Nb_W in free-standing monolayer 2H-WSe₂
functional: rev-vdW-DF2
remark: depends on the cell's size; a carrier spreads over the cell; a lower bound, as the guest's own compounds aren't counted; not checked against measurements
formation energy when neutral (W-rich, with Nb from bcc Nb): -0.81 eV
formation energy when neutral (Se-rich, with Nb from bcc Nb): -2.29 eV